According to r2SCAN+rVV10, Al8AsN7 (space group F-43m) (remark: doubtful: it includes the strain energy of another functional's geometry) has a mixing energy relative to AlAs and AlN in the F-43m structure of 270.5 meV atom⁻¹.